{"formula": "tetragonal CuFe₂Ga", "sg": "I4/mmm", "xc": "r2SCAN meta-GGA", "mean Bader charge (Fe) [e]": 0.16, "mean Bader charge (Cu) [e]": -0.34, "mean Bader charge (Ga) [e]": 0.02}
{"formula": "cubic Ra₂LuCmO₆", "sg": "Fm3̄m", "xc": "HSE06 hybrid DFT", "computed band gap [eV]": 0.00}
{"formula": "tetragonal CoFe₂Pt", "sg": "I4/mmm", "xc": "r2SCAN meta-GGA", "sizes of spin moments (with spin-orbit coupling, Fe) [μB]": 3.19, "sizes of spin moments (with spin-orbit coupling, Co) [μB]": 1.93, "sizes of spin moments (with spin-orbit coupling, Pt) [μB]": 0.44, "net spin moment (with spin-orbit coupling) [μB per formula unit]": 8.39}
{"formula": "cubic FeSi₆₄", "sg": "P4̄3m", "xc": "HSE06 hybrid DFT", "computed band gap [eV]": 0.83}
{"formula": "tetragonal AlFeHf₄", "sg": "P4/mcc", "xc": "r2SCAN meta-GGA", "nearest neighbours (Hf–Fe) [Å]": 2.63, "nearest neighbours (Al–Al) [Å]": 2.78}
{"formula": "Si2BAs", "sg": "I-42d", "xc": "r2SCAN meta-GGA", "bulk modulus [GPa]": 113}
{"formula": "orthorhombic LiNaNpO₄", "sg": "Imma", "xc": "r2SCAN meta-GGA", "sizes of spin moments (with spin-orbit coupling, Np) [μB]": 0.84}
{"formula": "rhombohedral Co₃Yb", "sg": "R3̄m", "xc": "r2SCAN meta-GGA", "magnetic moment [μB per atom]": 1.21}
{"formula": "monoclinic Bi₂Nb", "sg": "C2/m", "xc": "r²SCAN+rVV10", "absorption of a small sphere in water (400 to 700 nm) [μm²/μm³]": 7.8, "absorption of a small sphere in water (700 to 1350 nm) [μm²/μm³]": 2.6}
{"formula": "Ca2Cr2N3", "sg": "C2/m", "xc": "r2SCAN meta-GGA", "largest spin moment within a sphere [μB]": 1.87}
{"formula": "orthorhombic CrWZr", "sg": "Imma", "xc": "r2SCAN meta-GGA", "plasma frequency [eV]": 2.77, "rms Fermi velocity [×10⁵ m/s]": 3.18, "resistivity times mean free path [×10⁻¹⁶ Ω m²]": 22.1, "lowest plasma frequency [eV]": 2.15, "highest plasma frequency [eV]": 3.07, "resistivity times mean free path along best axis [×10⁻¹⁶ Ω m²]": 17.0}
{"formula": "rhombohedral CaMg₉Sr₂", "sg": "R3̄m", "xc": "r2SCAN meta-GGA", "permittivity at 633 nm (ε1)": -13, "permittivity at 633 nm (ε2)": 11}
{"formula": "rhombohedral AuBPt₃", "sg": "R3̄m", "xc": "r2SCAN meta-GGA", "resistivity times mean free path along worst axis [×10⁻¹⁶ Ω m²]": 16.7}
{"formula": "orthorhombic CuMgO₄Pd", "sg": "Imma", "xc": "r2SCAN meta-GGA", "elastic constant (C11) [GPa]": 249, "elastic constant (C12) [GPa]": 89.4, "elastic constant (C13) [GPa]": 128, "elastic constant (C22) [GPa]": 275, "elastic constant (C23) [GPa]": 131, "elastic constant (C33) [GPa]": 195}
{"formula": "rhombohedral LaO₂Y", "sg": "R3̄m", "xc": "r2SCAN meta-GGA", "nearest neighbours (Y–O) [Å]": 2.17, "nearest neighbours (La–O) [Å]": 2.47}
{"formula": "LaRh5SbP2", "sg": "P4/mmm", "xc": "r2SCAN meta-GGA", "states at the Fermi level per eV per atom of its element (La 5d)": 0.22, "states at the Fermi level per eV per atom of its element (La 4f)": 0.050, "states at the Fermi level per eV per atom of its element (Rh 4d)": 0.27, "states at the Fermi level per eV per atom of its element (Sb 5s)": 0.089, "states at the Fermi level per eV per atom of its element (Sb 5p)": 0.15, "states at the Fermi level per eV per atom of its element (P 3p)": 0.26}
{"formula": "orthorhombic B₂ZnZr₂", "sg": "Cmmm", "xc": "r2SCAN meta-GGA", "volume [Å³ per atom]": 13.6}
{"formula": "orthorhombic B₂CsO₆Pa", "sg": "Pmn2₁", "xc": "r2SCAN meta-GGA", "electron mass (along b) [m_e]": 13}
{"formula": "Na3U3TaN8", "sg": "R-3m", "xc": "r2SCAN meta-GGA", "volume [Å³ per atom]": 15.1}
{"formula": "monoclinic Ca₃Ir₂La₂", "sg": "C2/m", "xc": "r2SCAN meta-GGA", "electrons per atom (filled shells, La 5d)": 2.4, "band centre from the Fermi level (filled shells, La 5d) [eV]": -2.14, "electrons per atom (filled shells, La 4f)": 0.2, "band centre from the Fermi level (filled shells, La 4f) [eV]": -2.24, "electrons per atom (filled shells, Ir 5d)": 8.3, "band centre from the Fermi level (filled shells, Ir 5d) [eV]": -2.45}
{"formula": "triclinic Br₆CuI₂Rb", "sg": "P1̄", "xc": "HSE06 hybrid DFT", "computed band gap [eV]": 0.79}
{"formula": "triclinic Cl₃Ti", "sg": "P1̄", "xc": "HSE06 hybrid DFT", "sizes of the largest moments within atomic spheres (Ti) [μB]": 0.81}
{"formula": "tetragonal Ag₃La₄", "sg": "I4/mmm", "xc": "r2SCAN meta-GGA", "volume [Å³ per atom]": 29.7}
{"formula": "triclinic C₉H₁₃Cl₂N₃O₄PtS", "sg": "P1̄", "xc": "r²SCAN+rVV10", "electrons per atom (filled shells, C 2p)": 2.8, "band centre from the valence band top (filled shells, C 2p) [eV]": -5.44, "electrons per atom (filled shells, O 2p)": 4.5, "band centre from the valence band top (filled shells, O 2p) [eV]": -4.23, "electrons per atom (filled shells, S 3p)": 2.4, "band centre from the valence band top (filled shells, S 3p) [eV]": -6.76}